Compound & Space group & System & Theory & Result \\
\hline
TaNiSi & F-43m & at 10 GPa & HSE12s & density of states within about 0.2 eV of the Fermi level 0.490 states/eV per atom; mean Fermi velocity 5.310 10⁵ m/s \\
Pd2AgZn & Fm-3m & at 4 GPa & DFT-PBEsol & density of states within about 0.2 eV of the Fermi level 0.184 states/eV per atom; mean Fermi velocity 9.663 10⁵ m/s \\
RhNiZn2 & Fm-3m & - & r²SCAN+SOC & density of states within about 0.2 eV of the Fermi level 0.345 states/eV per atom \\
Nb3CrC4 & Pm-3m & -2% biaxial strain in the (001) plane & LAK & density of states within about 0.2 eV of the Fermi level 0.283 states/eV per atom; spin polarisation near the Fermi level 0.63 %; largest spin moment on one atom 2.453 μB \\
NbTaC2 & R-3m & - & DFT-HSE06 & density of states within about 0.2 eV of the Fermi level 0.273 states/eV per atom; mean Fermi velocity 8.870 10⁵ m/s \\
Hf3Se2 & I4/mmm & - & HSE06+D3(BJ) & density of states within about 0.2 eV of the Fermi level 0.259 states/eV per atom; shear modulus (Hill average) 75.93 GPa; Young's modulus (Hill average) 182.2 GPa; elastic constant C11 235.3 GPa; elastic constant C12 114.9 GPa; elastic constant C13 53.23 GPa \\
Cr2IrAu5 & I4/mmm & - & DFT (LDA) & density of states within about 0.2 eV of the Fermi level 0.669 states/eV per atom; spin polarisation near the Fermi level 72.12 %; largest spin moment on one atom 3.513 μB \\
Y2CSe & P6_3/mmc & - & LDA (VWN) & density of states within about 0.2 eV of the Fermi level 0.059 states/eV per atom \\
Cd4SSe2Te & R3m & - & DFT-PBEsol & density of states within about 0.2 eV of the Fermi level 0.187 states/eV per atom \\
ScPdIn & Cmcm & - & OFR2 & density of states within about 0.2 eV of the Fermi level 0.486 states/eV per atom \\
Cd3Ir2Ag & P4/mmm & - & DFT-HSE06 & density of states within about 0.2 eV of the Fermi level 0.223 states/eV per atom; shear modulus (Hill average) 45.55 GPa; Young's modulus (Hill average) 122.2 GPa; elastic constant C11 154.4 GPa; elastic constant C12 125.7 GPa; elastic constant C13 111.7 GPa \\
SrCa2Ga & P4/mmm & - & DFT-r2SCAN & density of states within about 0.2 eV of the Fermi level 0.820 states/eV per atom; Drude plasma energy (mean over directions) 3.958 eV; Drude plasma energy (in the basal plane) 3.835 eV; Drude plasma energy (along c) 4.195 eV; resistivity times mean free path, ρλ (mean over directions) 17.36 10⁻¹⁶ Ω m²; resistivity times mean free path, ρλ (in the basal plane) 19.27 10⁻¹⁶ Ω m² \\
HfZn3 & Pm-3m & on the lattice of NbZn3 & DFT-r2SCAN & density of states within about 0.2 eV of the Fermi level 0.542 states/eV per atom; mean Fermi velocity 5.298 10⁵ m/s \\
Zr3CoPtNiAl3 & P-6 & - & DFT-HSE06 & density of states within about 0.2 eV of the Fermi level 0.323 states/eV per atom \\
Ni2Cd3 & P-3m1 & on the lattice of Pd2Cd3 & DFT-PBEsol & density of states within about 0.2 eV of the Fermi level 0.639 states/eV per atom \\
ζ′-Au5Sn & - & +0.75% uniaxial strain along [0001] & TASK & density of states within about 0.2 eV of the Fermi level 0.249 states/eV per atom \\